Simulation summary

La2AgP2O (space group C2/m)
functional: DFT (PBEsol)
remark: doubtful: the gap is so narrow that the bands may be crossed or inverted
calculated energy gap: 0.10 eV

Bi2SO6 (space group C2/c)
functional: DFT (PBEsol)
S-wave velocity of the polycrystalline material: 2.281 km s⁻¹
θ_D from the mean sound velocity: 324.4 K

rhombohedral In7As2P5 (space group R3m)
functional: PET-MAD-S 1.6 (machine-learned potential)
bulk modulus B: 62 GPa

monoclinic ordered Na0.5Li1.5BeS2 (space group Cm)
functional: DFT (PBEsol)
polycrystalline P-wave velocity: 5.409 km s⁻¹
S-wave velocity of the polycrystalline material: 2.331 km s⁻¹
θ_D from the mean sound velocity: 315.0 K

rhombohedral GaB3N3P (space group R3m)
functional: GW (G₀W₀@HSE06)
calculated minimum direct band gap: 2.816 eV

A-type Y2O3 (space group P-3m1), +2.4% biaxial strain in the (0001) plane, other dimensions held
functional: DD-r²SCANH
calculated minimum direct band gap: 6.832 eV
expt.: unstrained Y2O3 (cubic, Ia-3): band gap = 5.6 eV

BaSr5S2Se4 (space group Cm)
functional: DFT (PBEsol)
mean high-frequency relative permittivity: 5.258
mean long-wavelength refractive index: 2.293

zinc-blende aluminium phosphide (space group F-43m), -1.5% isotropic strain within the (111) plane
functional: DFT (r2SCAN)
cell length a: 5.439 Å
crystal density: 2.394 g cm⁻³
mean NN distance: 2.350 Å
minimum first-shell distance around Al: 2.350 Å
longest Al bond length in the first coordination shell: 2.369 Å
ε_zz (z normal to the (111) plane): 0.788 %
expt.: unstrained AlP (cubic, F-43m): a = 5.451 Å, density = 2.4 g/cm³ (300 K)

MoSi2-type Au2Al, +0.5% isotropic strain within the (001) plane
functional: DFT (LDA)
lowest ω_opt(Γ) (< 0 if imaginary): 103.5 cm^-1

cubic HfRuAl2 (space group F-43m)
functional: GW (G₀W₀@r²SCAN)
remark: doubtful: the gap is so narrow that the bands may be crossed or inverted
calculated minimum direct band gap: 0.093 eV

trigonal Ta3Zr3CN2 (space group P3m1)
functional: HSE12+SOC
calculated energy gap: 0.00 eV

tetragonal ordered Ta3ZnAl0.5In1.5 (space group I4mm)
functional: optB88-vdW
electronic DOS in a window of about ±0.4 eV centered on the Fermi energy: 0.446 states/eV per atom

orthorhombic HfZr3CN2 (space group Imm2), at the lattice parameters of HfNb3CN2
functional: DFT (r2SCAN)
mean NN distance: 2.165 Å
mean radius of the first coordination shell around the zirconium site: 2.215 Å

trigonal niobium subcarbide (space group P-3m1)
functional: hybrid DFT (HSE06)
calculated energy gap: 0.00 eV
expt.: NbC0.5 (alloy, orthorhombic): band gap = 0 eV (a metal, no gap)

tetragonal AgNi2Co3 (space group P4/mmm)
functional: DFT (r2SCAN)
electronic DOS in a window of about ±0.2 eV centered on the Fermi energy: 0.656 states/eV per atom
spin polarization ratio near the Fermi energy: -61.54 %
largest single-site spin moment (m_max): 1.994 Bohr magnetons

trigonal Ta2ZrSi2C5 (space group P3m1)
functional: r²SCAN+SOC
heat of formation: -0.11 eV per atom

orthorhombic Ti5Sn (space group Cmmm)
functional: MACE-MPA-0 (machine-learned potential)
heat of formation: -0.19 eV per atom

trigonal CsAgSnCl6 (space group P312), +2.25% shear deformation between [11-20] and [1-100]
functional: DFT (r2SCAN)
remark: without LO-TO splitting
highest Γ-point phonon frequency: 296 cm^-1

VRuBi (space group F-43m)
functional: DFT (r2SCAN)
heat of formation: 0.09 eV per atom

rhombohedral Sn3SeS5 (space group R3), -2.25% [11-20] uniaxial strain
functional: DSH
calculated minimum direct band gap: 2.447 eV

monoclinic ordered Hf2In0.5Ga0.5 (space group C2/m), at the lattice parameters of Ti4InGa
functional: DFT (PBEsol)
lowest ω_opt(Γ) (< 0 if imaginary): 78.43 cm^-1

orthorhombic ordered Ba0.5Sr0.5Sn0.5Ge0.5 (space group Amm2)
functional: r²SCAN+D3(BJ)-ATM+SOC
heat of formation: -0.77 eV per atom

tetragonal Hg3Zn4S7 (space group I-4m2)
functional: TASK
electron effective mass m*: 0.19 m_e

tetragonal ordered Ti1.5Hf0.5In (space group P4/mmm)
functional: r²SCAN+SOC
calculated energy gap: 0.00 eV